Simulation summary

At the LC-ωPBE-D3(BJ)/SMD//B3LYP-D4 with no outer waters and a literature proton hydration energy level, the aqueous half-reaction [VO(OH)(H2O)4]⁺ + e⁻ ⇌ [V(OH)3(H2O)3] (remark: the same calculation in ωB97M-V/SMD missed its lab check; the method's mean absolute error on like measurements is 0.44 V) shows a standard reduction potential vs. SHE of 0.02 V. According to r2SCAN+rVV10, hexafluoroacetylacetone (enol) adsorbed on Si(100)-(2×1), with one OH and one H on each dimer, and every OH on the same side of the row (coverage 0.85 per nm², intact) (remark: at best metastable, as a reacted form is lower in r2SCAN+rVV10) has a d$_{min}$(H···O) for O-H···O hydrogen bonds donated by the surface of 1.86 Å and a largest change in d(O–H) from the free to the adsorbed molecule of -0.010 Å. According to r2SCAN+rVV10, (0001)-oriented wurtzite ZnO between short-circuited niobium-terminated NbN(111) electrodes (8 cation planes thick, rock-salt NbN strained to fit the film, single domain) (remark: not checked against measurements; an interface reacted; carriers spilled into the film in r2SCAN+rVV10, so barriers and fields reflect a pinned band edge, not the interface) has a fraction of the bulk out-of-plane polarization retained at the center of the film of 103 %. At the PBEsol (partly with r2SCAN force constants) + T-matrix and Boltzmann transport level, the $\mathrm{Sb_{Ga}}$ defect in α-gallium oxide (charge +2, no free-carrier scattering, 1e20 defects/cm³, 300 K, relaxation-time approximation) (remark: the same calculation in r2SCAN missed its lab check on dopants that give free carriers; the defect's scattering is probably a little low) shows a vibrational frequency below which modes carry 50% of the phonon heat flux of 2.4 THz and a phonon mean free path ℓ at which the normalised accumulated κ is 50% of 65 nm. At the harmonic transition-state theory on RPBE//rev-vdW-DF2 level, the elementary step CHOH* + * → HCO* + H* on NiSi$_{2}$(111) with Si termination shows a log₁₀ of the forward rate constant k$_{f}$ (s⁻¹) at 200 °C of 10.6, a log₁₀ of the forward rate constant k$_{f}$ (s⁻¹) at 300 °C of 11.0, a log₁₀ of the forward rate constant k$_{f}$ (s⁻¹) at 400 °C of 11.4 and a log10 of the site-normalized backward rate constant in s⁻¹ at unit coverages, 300 °C of 7.0. At the RPBE//rev-vdW-DF2 level, the Mo(NH)Cl(ad) → Mo(HCl)N(ad) step on the Mo/N termination of β-Mo$_{2}$N(001) (remark: a lower path, on which other bonds change too, may exist; a much lower path may exist) shows a barrier height from the adsorbed reactant to the transition state of 3.01 eV. At the B2GP-PLYP-D3(BJ)//ωB97X-D3(BJ) level, the gas-phase dissociative electron attachment e⁻ + RuI2(CO)2 → RuI2(CO)⁻ + CO (remark: not checked against measurements) shows a thermodynamic threshold energy at 0 K of -1.32 eV. According to HSE06 hybrid DFT, the $\mathrm{Re_{Hf}}$ defect in monoclinic hafnium oxide in No. 14 has a d$_{min}$(Re–O), q = +3 of 1.81 Å, an off-center displacement of Re (charge state +3) of 0.03 Å, a d$_{min}$(Re–O), q = +2 of 1.84 Å, an off-center displacement of Re (charge state +2) of 0.06 Å, a d$_{min}$(Re–O), q = +1 of 1.94 Å and an off-center displacement of Re (charge state +1) of 0.05 Å. At the ωB97M-V//ωB97X-D3(BJ) level, the gas-phase reaction e + Ti(NH$_{3}$) → NH$_{3}$⁺ + Ti + 2e (remark: not checked against measurements; a ground state's spin is unsure) shows a thermodynamic threshold energy at 0 K of 10.73 eV. According to rev-vdW-DF2, Ru(C$_{5}$H$_{5}$)(CO)$_{2}$I(s) (molecular crystal, space group P21/c, 4 formula units per primitive cell, an ordered model of a disordered crystal) (remark: this method missed its lab check on differences between like compounds; this functional's sublimation energies depend on the pseudopotentials) has a magnitude of the static lattice energy (vibrations neglected) of 101.6 kJ/mol, an enthalpy of sublimation at 298 K of 96.5 kJ/mol, an energy cost of breaking up the lattice into free molecules without geometry relaxation of 103.1 kJ/mol and a ΔE$_{intra}$ (crystal conformation → relaxed gas-phase conformation) of -1.4 kJ/mol. According to HSE06 hybrid DFT, polar orthorhombic (Pca21) HfO$_{2}$ with Co on 6.25% of the cation sites and compensating vacancies on 3.12% of the O sites (stress-free, one quasi-random Hf30Co2O62 cell) has a mean static relative permittivity at constant strain of 20.5, a static relative permittivity ε$_{r}$ along the long axis a at constant strain of 18.1, a strain-clamped static dielectric constant ε$_{bb}$ of 21.3 and a static dielectric tensor component ε$_{33}$ at fixed strain, with 3 along the polar axis c of 22.0. According to ωB97M-V//ωB97X-D3(BJ), the gas-phase dissociative electron attachment e⁻ + Sn(tBu)(NMe2)2 → Sn(NMe2)2 + tBu⁻ (remark: not checked against measurements) has a thermodynamic threshold energy at 0 K of 0.72 eV. At the RPBE on rescaled PBEsol geometries level, the (411) surface plane of cubic Mo (molybdenum) in No. 229 (unreconstructed, vicinal to (211)) (remark: not checked against measurements) shows a surface energy per unit area of 2.92 J m-2. In experiments on Mo (Im-3m), the mean surface energy is 1.96 J/m² (solid at melting point). At the ωB97M-V//ωB97X-D3(BJ) level, the gas-phase dissociation ZrCpMe3 → ZrCpMe2 + CH3 (remark: not checked against measurements) shows a bond cleavage energy at 0 K of 3.09 eV. At the r2SCAN+rVV10 level, a surface O atom (bonded to H and 2 Al, and to Hf of the adsorbate; donating an H bond to O; 1.4 Å below the adsorbate-free surface's top heavy atom) beside intact adsorbed HfF4 on a-Al$_{2}$O$_{3}$ (7.2 OH/nm²) (coverage 0.90 per nm²) (remark: one small patch, and a learned potential made the glass; the surface is metastable, as it has a lower form; a bond of the surface opens) shows a length of the O–H bond of 1.00 Å, a shortest O-Al bond distance of 1.84 Å, a d$_{max}$(O–Al) of 1.93 Å, a distance from surface O to the bonded Hf atom of the adsorbate of 2.35 Å and a r(H···O) as hydrogen-bond donor of 1.73 Å. At the r2SCAN meta-GGA level, an O atom (bonded to 1 Ga and 3 Zn; 3.66 Å from the defect) at interstitial H (charge -1; as H on metal; nearest metals Zn at 1.6 Å, Zn at 1.7 Å, Ga at 3.0 Å, In at 3.1 Å and Zn at 3.1 Å) in amorphous InGaZnO4 of low density (5.24 g/cm³) (remark: not checked against measurements; a learned potential made the glass; usually not the lowest form at this charge; includes a lasting rearrangement of the glass; without the cell's charged background, about 0.2 eV higher per unit of positive charge; with the core hole its sign may differ) shows an initial-state contribution to the O 1s binding energy shift from the average over O atoms in the defect-free film of 0.35 eV and a defect-induced initial-state shift in the O 1s binding energy of the same atom of 0.08 eV. According to r2SCAN+rVV10, isolated Ag adatom on an unsupported 1T-SnS$_{2}$ monolayer (remark: depends on the cell's size; a carrier spreads over the cell; such values missed their lab check) has a (+/0) donor level above the valence band of 1.48 eV, a (+/0) donor level below the conduction band of 0.48 eV and a vacuum-referenced (+1/0) charge transition level of -5.64 eV. At the ωB97M-V/SMD//B3LYP-D4 level, the second transition state in the aqueous cleavage of the Si-N bond of Si(NH2)(OH)2-NHSiH3 (a cluster model of silicon nitride) by OH⁻ (3 further explicit waters, etchant at 1 mol/L, associative path; at this point: H transfer) shows a Wiberg bond order between the central Si and the leaving N of 0.75, an IAO charge on the central Si atom of 1.80 e and a charge of the departing N atom in the intrinsic atomic orbital basis of -1.18 e. According to r2SCAN+rVV10, a freestanding (-101)-oriented monoclinic Hf$_{0.5}$Zr$_{0.5}$O$_{2}$ (P21/c) thin film with a thickness of 8 cation layers (Hf and Zr in alternate planes, 1×2 cell, bare) (remark: not checked against measurements) has a mid-film cation–anion polar displacement (in-plane magnitude) of 0.043 Å and a magnitude of the out-of-plane cation–anion polar displacement at the film center of 0.000 Å. At the HSE06 (relaxed in HSE06) level, N on O's site in amorphous In-Ga-Zn oxide (In:Ga:Zn = 2:1:3) (at an O site originally bonded to Zn at 1.94 Å, Zn at 1.97 Å, In at 2.12 Å, In at 2.27 Å, Fermi level at the conduction band minimum, against ½N2 and ½O2) (remark: a learned potential made the glass; not checked against measurements, and a related check on crystals missed; one site in one model) shows a formation energy in charge state +1 of 5.67 eV, a formation energy in charge state 0 of 4.86 eV and a formation energy in charge state -1 of 4.03 eV. At the transition-state theory on optB88-vdW//r2SCAN+rVV10 level, tetrakis(dimethylamido)hafnium adsorbed on a full inhibitor layer of butylamine (bound by BuNH2 → C4H11N*; 1.7 per nm²) on a-Si$_{3}$N$_{4}$ surface bearing 4.3 NH$_{2}$ groups and 4.3 NH groups per nm² (1.16 nm² cell, gas at 10 Pa) (remark: not checked against measurements; one patch of a glass that a learned potential made; the reference layer relaxed to a lower form; the slab has a lower form; with estimated vibrations) shows a log10 of the equilibrium fractional coverage of the molecular (non-dissociated) precursor state at 250 °C, ignoring its reactions of -6.9. According to scalar-relativistic CCSD(T), the isolated neutral Ne–In diatomic system (lowest electronic state found, relative to the separate atoms) (remark: not checked against measurements) has a pair interaction energy at an interatomic distance of 1.1 Å of 56.34 eV, a pair interaction energy at an interatomic distance of 1.2 Å of 35.55 eV, a pair interaction energy at an interatomic distance of 1.3 Å of 22.58 eV, a pair interaction energy at an interatomic distance of 1.4 Å of 14.50 eV, a pair interaction energy at an interatomic distance of 1.5 Å of 9.453 eV and a pair interaction energy at an interatomic distance of 1.6 Å of 6.266 eV. According to HSE06 ΔSCF on r2SCAN+rVV10 geometries, a C atom (bonded to 3 H and C) of intact adsorbed MeCHO on surface of dried amorphous SiO$_{2}$, with exposed Si atoms under strain and 1.4 free OH per square nanometre (coverage 0.69 per nm²) (remark: not checked against measurements; one small patch, and a learned potential made the glass; the surface is metastable, as it has a lower form; at best metastable, as a reacted form is lower; less sure, as electrons probably drifted into a level that the hole pulls down) has a core-level C 1s binding-energy shift (relative to C bonded to 3 H and C in gaseous MeCHO) of 0.60 eV. At the PBEsol ΔSCF on HSE06 geometries level, an O atom (bonded to 2 Si at 1.63 to 1.64 Å with an angle of 132°; 2.5 Å from the defect's centre; 2.8 Å into the amorphous SiO2 from the interface) at an O vacancy (charge 0; 2.7 Å into the amorphous SiO2 from the interface) in a stack of (001)Si/SiO$_{2}$ structure (model no. 3) (remark: atoms' shifts narrowly missed their lab check; one small model of the interface) shows a ΔE$_{B}$(O 1s) referenced to the average line position inside the a-SiO$_{2}$ layer without the defect of -0.49 eV, an initial-state contribution to the O 1s core-level shift relative to the mean line position inside defect-free amorphous SiO$_{2}$ of -0.13 eV and a core-hole relaxation contribution to the O 1s chemical shift vs. the defect-free a-SiO$_{2}$ interior average of -0.36 eV.